Simulation summary

formula & symmetry & system & theory & remark & result \\
\hline
Mo3ReS6Se2 & Cm & neutral native Mo interstitial, 24 atoms/cell & GFN1-xTB (tight binding) & doubtful: the cells may differ in a second way, such as a distortion that only some of them made, so their differences needn't come from the stated change & density of states within about 0.4 eV of the Fermi level 0.525 states/eV per atom \\
MoSi2-type Hf2Cu & I4/mmm & - & PBEsol & - & density of states within about 0.2 eV of the Fermi level 0.498 states/eV per atom; mean Fermi velocity 4.059 10⁵ m/s \\
ordered Cd0.5Zn0.5S & R3m & - & HSE06@PBE & - & theoretical band gap 2.23 eV \\
Cu2WP2Cl2 & Fmm2 & - & SevenNet-0+D3(BJ) (machine-learned potential) & - & volume 21.9 Å³/atom \\